PBEsol predicts that orthorhombic YRuIr (Imma) has an elastic Debye temperature of 296.6 K.

PBEsol+D3(BJ)-ATM gives tetragonal Cu<sub>2</sub>ZnBr<sub>4</sub> (P-42m) an elastic Debye temperature of 181.7 K.